[optB88-vdW//rev-vdW-DF2] an adlayer of CHC on Si-terminated CoSi2(111), 1.12 nm² cell (remark: not checked against measurements; the surface itself rearranges; at best metastable in rev-vdW-DF2; may be far too high, as forms that rebuild the surface were set aside): mean formation energy per adsorbate (13.5 per nm², against CH4(g) and H2(g)) = 3.82 eV
[r2SCAN] a-InGaZnO (In:Ga:Zn = 2:2:1), Ga atom (bonded to 4 O; 3.80 Å from the defect) at interstitial H (charge +1; as a hydroxyl; nearest metals Zn at 2.4 Å, Zn at 2.6 Å, In at 2.7 Å, In at 2.7 Å and In at 2.8 Å) (remark: such values missed their lab check; a learned potential made the glass; the sign means little, as η is near 1): quadrupole coupling C_Q of ⁷¹Ga = 10.0 MHz, field-gradient asymmetry η = 0.99
[r2SCAN with spin–orbit coupling + Boltzmann transport with a constant relaxation time] NiSb2 (nickel diantimonide) (Pnnm), r2SCAN cell and atomic positions, with b > a > c (remark: the same calculation in r2SCAN missed its lab check on Hall coefficients for a constant mean free path; the mean Hall coefficient's sign depends on the scattering that is assumed): ordinary weak-field Hall coefficient at 295 K (negative if electron-like) (field along a) = 1.45 ×10⁻¹⁰ m³/C, ordinary weak-field Hall coefficient at 295 K (negative if electron-like) (field along b) = 1.76 ×10⁻¹⁰ m³/C, ordinary weak-field Hall coefficient at 295 K (negative if electron-like) (field along c) = -0.573 ×10⁻¹⁰ m³/C, ordinary weak-field Hall coefficient at 295 K (negative if electron-like) (averaged over directions) = 0.879 ×10⁻¹⁰ m³/C
[ωB97M-V//r2SCAN+rVV10] Si(111):F with one F per top Si, etch step (*Si)SiF3 + HF(g) → *SiH + SiF4(g) (HF breaking the last Si-Si back bond; once the site has reacted with 2 F2), 1.15 nm^2 surface supercell (remark: r2SCAN+rVV10 missed its lab check on barriers; a lower path may exist; an adsorbed atom starts beneath the surface): activation barrier (from the adsorbed state) = 1.79 eV, transition-state energy (relative to the separated reactants) = 1.52 eV, reverse barrier (from the adsorbed products) = 3.77 eV, overall barrier (largest rise from any state to a later one, desorption included) = 1.79 eV
[PBEsol] pseudomorphic V/Ta(110) (remark: the same calculation in r2SCAN+rVV10 missed its lab check on wetting; the program warned about an electronic state): binding energy per atom of the first monolayer against free atoms (positive if bound) = 5.72 eV
[HSE06+rVV10 on r2SCAN+rVV10 geometries] one K atom on free-standing graphene with a divacancy whose 4 rim atoms each carry one H (remark: not checked against measurements): barrier to pass through the sheet from where it lands = 4.81 eV
[r2SCAN ΔSCF] m-hafnium oxide, interstitial B, charge -1, atom: O with 1 B at 1.41 Å and 3 Hf at 2.12 to 2.27 Å, 1.4 Å from the defect (remark: such values missed their lab check): core-level O 1s binding-energy shift (relative to the same site in the perfect crystal) = 1.56 eV, core-level O 1s binding-energy shift (relative to the mean over O's sites in the perfect crystal) = 1.31 eV, initial-state part of the O 1s shift (relative to the same site in the perfect crystal) = 1.46 eV, final-state (screening) part of the O 1s shift (relative to the same site in the perfect crystal) = 0.10 eV
[r2SCAN+rVV10] one Cu atom on free-standing monolayer 1H-WS2 with a vacancy of one W and all its six S neighbours, where it lands: Bader charge of Cu = -0.11 e, Hirshfeld moment of Cu = 0.05 μB, net spin moment = 1 μB, shortest Cu-W distance = 2.96 Å
[BEEF-vdW on rescaled rev-vdW-DF2 geometries] Si-terminated C54 TiSi2(111) slab with Pt substituted at one Si site 4.4 Å below the surface, unit cell with a < b < c (remark: the same calculation in rev-vdW-DF2 missed its lab check on pure metals; the clean surface is partly reconstructed): substitution energy (Pt taken from solid Pt, Si returned to solid Si) = 0.42 eV
[transition-state theory on optB88-vdW//r2SCAN+rVV10] clean Pt(111) surface, MoCl5 adsorbed on a full inhibitor layer of acetylacetone (enol) (bound by Hacac → C5H7O2* + ½ H2; 2.4 per nm²), simulation cell cross-section 1.67 nm² (remark: not checked against measurements; with estimated vibrations): Arrhenius activation energy of molecular desorption (400 °C) = 0.82 eV, log10 of the rate constant of molecular desorption in s⁻¹ (250 °C) = 10.2, log10 of the rate constant of molecular desorption in s⁻¹ (400 °C) = 12.0, log10 of the rate constant of molecular desorption in s⁻¹ (550 °C) = 13.1
[transition-state theory on r2SCAN+rVV10] amorphous TiO2 with 4.1 OH per 100 Å² of surface, tricarbonyl(trimethylenemethane)ruthenium adsorbed on a full inhibitor layer of trimethoxy(propyl)silane (bound by Si(nPr)(OMe)3 + H* → SiC5H13O2* + CH4O; 2.0 per nm²), less one molecule per cell,, surface cell area 1.46 nm², p = 10 Pa (remark: not checked against measurements; one patch of a glass that a learned potential made; with estimated vibrations): log10 of the equilibrium fractional coverage by the intact molecule, ignoring reactions (250 °C) = -6.6
[r2SCAN molecular dynamics] α-cristobalite SiO2(101) with 4.9 single silanols per nm², recoil ejection of O from the surface, kick along the outward normal to the O atom, which has 2 O-Si bonds to the surface and lies 1.50 Å below the highest atom, 1.63 nm² cell at 0 K, one trajectory after a recoil of 12.07 eV: gain in potential energy (at 4.57 fs) = 1.81 eV, gain in potential energy (at 9.87 fs) = 5.38 eV, gain in potential energy (at 15.67 fs) = 7.89 eV, gain in potential energy (at 26.07 fs) = 9.30 eV, gain in potential energy (at 38.07 fs) = 10.04 eV, gain in potential energy (at 53.07 fs) = 10.50 eV